Computed values

C in P6₃/mmc, graphitic structure, in tension along [0001], other stresses relaxed
functional: r²SCAN+rVV10
distance between the C-C neighbours that the load stretches most (at 12.5% tensile strain): 1.418 Å
distance between the C-C neighbours that the load stretches most (at 15% tensile strain): 1.418 Å
distance between the C-C neighbours that the load stretches most (at 17.5% tensile strain): 1.418 Å
distance between the C-C neighbours that the load stretches most (at 20% tensile strain): 1.418 Å
distance between the C-C neighbours that the load stretches most (at 22.5% tensile strain): 1.418 Å